First-principles data

Formula; Space group; Case; Functional; Density of states N(E) averaged over approximately E_F ± 0.2 eV [states/eV per atom]
Cu2Ba3Si4 (001) surface; #12; 8.7 Å film; PBEsol; 0.738
HgGeSb2 (110) surface; #122; 9.0 Å film; LDA; 0.089